Computed values

formula  symmetry  theory  result
HfMnAu$_{6}$  C2/m, monoclinic  r2SCAN  states at Fermi level with spin-orbit coupling 0.34 per eV per atom
LaBiCu$_{2}$O$_{2}$Te$_{2}$  P4mm, tetragonal  r2SCAN  states at Fermi level with spin-orbit coupling 0.008 per eV per atom
CeYBiO$_{2}$  I4mm, tetragonal  r2SCAN  states at Fermi level with spin-orbit coupling 0.49 per eV per atom
LaPtAgAl$_{5}$  Imm2, orthorhombic  r2SCAN  states at Fermi level with spin-orbit coupling 0.30 per eV per atom
Ti$_{5}$Mn$_{4}$Sn  P4/mmm, tetragonal  r2SCAN  states at Fermi level with spin-orbit coupling 0.93 per eV per atom
Sr2PdPt4Ga3  P-4m2  r2SCAN  states at Fermi level with spin-orbit coupling 0.39 per eV per atom
TbAgSn  P6$_{3}$mc, hexagonal  r2SCAN  states at Fermi level with spin-orbit coupling 0.12 per eV per atom
CsNiUSe$_{3}$  Cmcm, orthorhombic  r2SCAN+rVV10  states at Fermi level with spin-orbit coupling 0.37 per eV per atom
Y$_{2}$Mg$_{3}$Au$_{2}$  C2/m, monoclinic  r2SCAN  states at Fermi level with spin-orbit coupling 0.49 per eV per atom
Cu2GeTe2  C2/c  r2SCAN+rVV10  states at Fermi level with spin-orbit coupling 0.015 per eV per atom
TaPt$_{8}$Zn$_{2}$  C2/m, monoclinic  r2SCAN  states at Fermi level with spin-orbit coupling 0.66 per eV per atom; cohesive energy with spin-orbit coupling 5.18 eV/atom
Ba$_{4}$CaLa$_{3}$Te$_{8}$  R-3m, rhombohedral  r2SCAN+rVV10  states at Fermi level with spin-orbit coupling 0.42 per eV per atom
Mn$_{2}$Au$_{6}$Ga  P4$_{2}$/mnm, tetragonal  r2SCAN  states at Fermi level with spin-orbit coupling 0.31 per eV per atom
YAu4Al3  P4/mmm  r2SCAN  states at Fermi level with spin-orbit coupling 0.47 per eV per atom
La$_{2}$IrPt$_{3}$Sb$_{4}$  P-4m2, tetragonal  r2SCAN  states at Fermi level with spin-orbit coupling 0.40 per eV per atom
Pd$_{3}$Te$_{4}$  Fd-3m, cubic  r2SCAN+rVV10  states at Fermi level with spin-orbit coupling 0.61 per eV per atom